{"compound": "missing O atom with 2 H atoms added, near the boundary of amorphous Al₂O₃ on amorphous InGa₃Zn₂O₈", "system": "at a depth of 0.8 Å in amorphous InGa₃Zn₂O₈ from interface 2", "method": "HSE", "remark": "one site in one model; one charge is only metastable; the glass itself may hold the carrier; the passivant doesn't stay bonded at the defect; an unsure charge correction; this method missed its lab check", "transition level above valence band of amorphous InGa3Zn2O8 (+4/+2) [eV]": 3.01}